ZnIn4P4S (No. 160) by HSE06 hybrid DFT -> calculated smallest direct gap 1.38 eV, bandgap calculated with spin–orbit coupling (SOC) 1.33 eV
LaMn6Ge6 (lanthanum manganese germanide) (No. 65) by r2SCAN meta-GGA -> ΔEf -0.24 eV atom⁻¹
Ba-Pd-Bi compound Ba3PdBi2 (No. 62) by r2SCAN+rVV10 -> volumetric mass density 6.95 g/cm3, decomposition energy (negative if stable) 4 meV per atom, cohesive energy Ec 3.75 eV atom⁻¹
Ti4MnBi2 (I4/mcm), no spin by r2SCAN meta-GGA -> ΔEf -0.25 eV atom⁻¹
Ti2FeRu3Rh2B2 (Pbam) by r2SCAN meta-GGA -> calculated electronic band gap 0.00 eV
Sc2Si2O7 (P-1) by HSE06 hybrid DFT -> calculated electronic band gap 6.59 eV
WMo7Br16Cl8 (No. 8) by r2SCAN+U+rVV10 -> volumetric mass density 4.39 g/cm3, decomposition energy (negative if stable) 38 meV per atom
La7Cu16ScO32 (lanthanum copper scandium oxide) (No. 5) by HSE06 hybrid DFT (remark: the magnetic order is undecided) -> magnetization M 0.00 μB/atom
La3Ag4Si4 (Immm), (114) surface by RPBE (remark: on (114), O next to La, H to La and Si) -> dissociation barrier of adsorbed H2O (RPBE) 0.38 eV, RPBE energy of the H2O dissociation transition state relative to the gas-phase molecule and clean surface -0.18 eV
Sm2PtO4 (samarium platinum oxide) (No. 64) by r2SCAN meta-GGA -> V/N 14.1 Å³/atom
BaScO3 (barium scandium oxide) (No. 221) by HSE06 hybrid DFT -> volumetric mass density 5.25 g/cm3, decomposition energy (negative if stable) 217 meV per atom
Gd-Pt-Sn compound GdPt2Sn (No. 194), (10-10) slab by r2SCAN meta-GGA -> surface formation energy 1.37 J/m2
W15CoB16 (tungsten cobalt boride) (No. 5) by r2SCAN meta-GGA -> shear modulus 197 GPa, tensile modulus 499 GPa
cubic CaAuBi by HSE06 with spin-orbit coupling -> decrease in the HSE06 bandgap on including SOC 0.00 eV
Mg3Ta2Al18 (Fd-3m) by r2SCAN meta-GGA -> root mean square Fermi velocity 3.45 10⁵ m/s, ωp,a 2.38 eV, unscreened plasma frequency along b 2.38 eV, ħω_p,c 2.38 eV
spinel iron chromium sulfide (No. 227), (100) slab by r2SCAN meta-GGA -> r2SCAN E_ads(H2O, molecular) -0.97 eV